Calculated properties

When the step from cyclo[C(CH)CHCHCHCH]* and O* (initial state) to cyclo[C(C)CHCHCHCH]* and OH* (final state) on the Rh(100) facet is calculated with harmonic transition-state theory on optB88-vdW//rev-vdW-DF2 (remark: the same calculation in rev-vdW-DF2 missed its lab check on barriers), the log10 of the forward rate constant in site⁻¹ s⁻¹ at 200 °C and unit coverages is 1.7, the log10 of the forward rate constant in site⁻¹ s⁻¹ at 300 °C and unit coverages is 3.6, the log10 of the forward rate constant in site⁻¹ s⁻¹ at 400 °C and unit coverages is 5.0 and the log10 of the reverse rate coefficient in s⁻¹ per surface site at 300 °C, for unit coverages of the reacting species is 3.4.
When *CH3CH(CH3)OH → *CH3CH(CH3)O + *H on CH2CHCHCH2*-precovered Ru(0001), 2.0 CH2CHCHCH2* nm⁻² (A = 1.02 nm²) is calculated with harmonic transition-state theory on optB88-vdW//rev-vdW-DF2 (remark: the same calculation in rev-vdW-DF2 missed its lab check on clean surfaces' barriers; may be too fast, as any rise to the separated fragments isn't counted), the log10(k1/s⁻¹), forward step, T = 200 °C is 9.0, the log10(k1/s⁻¹), forward step, T = 300 °C is 9.7 and the log10(k1/s⁻¹), forward step, T = 400 °C is 10.2.
When Ir(C2H4)2* → Ir(C2H4)* + C2H4* on Ir(100) is calculated with harmonic transition-state theory on r2SCAN+rVV10//rev-vdW-DF2 (remark: the same calculation in rev-vdW-DF2 missed its lab check on barriers; a bond is so stretched that an adsorbate may be little more than its pieces), the log10(k1/s⁻¹), forward step, T = 200 °C is 10.6, the log10(k1/s⁻¹), forward step, T = 300 °C is 10.9 and the log10(k1/s⁻¹), forward step, T = 400 °C is 11.2.